| Crystal | Symmetry | Functional | Mean atoms-in-molecules (AIM) basin volume for La [Å^3] | Mean atoms-in-molecules (AIM) basin volume for Cu [Å^3] | Mean atoms-in-molecules (AIM) basin volume for In [Å^3] |
|---|---|---|---|---|---|
| LaCu2In4 | Pnma, no. 62 | r2SCAN meta-GGA | 23.0 | 17.5 | 23.3 |